DFT results

DFT (PBEsol) predicts that Ba2TiSnS6 (R-3) has a K0 of 70 GPa.
DFT (PBEsol) gives WAuNi2 (I-4m2) a K0 of 257 GPa.